Computed values

CdAlCl4 (space group #2); DFT (r2SCAN); r2SCAN high-frequency relative permittivity 3.03